Computed values

| Compound | Case | Theory | Remark | Result |
|---|---|---|---|---|
| α-cristobalite SiO2(101) with a single-silanol density of 4.9 nm⁻² | band of the Si-O stretch of O bonded to Mo and Si (mixed with the Mo-O stretch of O bonded to Mo and Si; motion of the slab's own bonds; one mode per cell) at the reacting site after the step O-H* + MoOCl4 → O-MoOCl3* + HCl, cell covering 1.6 square nanometres | PBEsol | the product may have lower forms | average length of the stretching bonds 1.668 Å |
| otherwise H-terminated Si(001)-2×1 | band of the Ge-H stretch of GeH bonded to two Si (one mode per cell) at the reacting site after the step Cl* + H* → HCl(g) (with both atoms from the first of two neighbouring top atoms that aren't dimerised (SiH-Cl and GeH-H); each site atom also has an outer H), cell covering 2.4 square nanometres | r2SCAN+rVV10 | the product may have lower forms | average length of the stretching bonds 1.542 Å; Cartesian interatomic force constant along the bond 15.0 eV/Å² |